r²SCAN gives Ti3CuO (Cmcm) a width of the hyperbolic frequency range of 0.00 eV and an avg. Im ε$_{inter}$ for λ from 800 to 2500 nm of 34. r²SCAN predicts that Ce2S5U (Pnma) has a magnetic moment of 0.50 μB/atom.